First-principles data

Calculations on cubic BAs (F-43m) with DFT (r2SCAN) yield a B–As interatomic distance (4 closest As neighbours) of 2.07 angstrom and a longitudinal force constant Φ_L(B–As) for the 4 As atoms nearest to B of 8.2 eV/Å².
Calculations on a B_i center in cubic aluminum arsenide (net charge +1 e) with DFT (r2SCAN) yield a minimum boron–arsenic separation r_min of 1.85 angstrom, a spring constant for stretching between boron and the closest arsenic atom of 23.8 eV/Å², a minimum boron–aluminum separation r_min of 2.02 angstrom, a spring constant for stretching between boron and the closest aluminum atom of 13.9 eV/Å², a 2nd shortest B-Al interatomic distance around B of 3.15 angstrom and a B–Al stretching force constant for the 2nd nearest Al atom of 0.6 eV/Å².